{"compound": "clean W(110)", "system": "F atom (bonded to 2 W of the surface; one of 2 alike) of reacted hexafluorobutadiene (split into 3 × F (on W) and C4F3 (on W)), coverage 0.88 × 10¹⁴ cm⁻²", "method": "r2SCAN+rVV10", "remark": "other products may be lower", "minimum adsorbate–substrate bond length d(F–W) [Å]": 2.07, "largest F(adsorbate)–W(surface) bond distance [Å]": 2.16, "vertical distance above the highest heavy atom of the adsorbate-free surface [Å]": 1.7}